Computed values

compound, symmetry, system, theory, remark, result
ZrTaC2, P4/mmm, no spin, r2SCAN, -, V/N 12.0 Å³ per atom
Bi2MoO5, P1, -, r2SCAN+rVV10, -, enthalpy of formation -1.67 eV per atom
Li6Nb4Mn5H30, C2/m, -, r2SCAN, -, enthalpy of formation -0.21 eV per atom
KMn2P2, I4/mmm, -, r2SCAN, -, enthalpy of formation -0.68 eV per atom
Cs3SmSb2, P-43m, -, HSE06, 4f levels left out, "calculated smallest direct band-gap energy Eg,dir 0.51 eV"
CuFe2O2F4, P42/mnm, -, r2SCAN+U, -, V/N 10.9 Å³ per atom
Co20Ni3B6, Fm-3m, -, r2SCAN, -, bulk modulus B 229 GPa
CaBe5P4, P2/m, -, r2SCAN, -, enthalpy of formation -0.58 eV per atom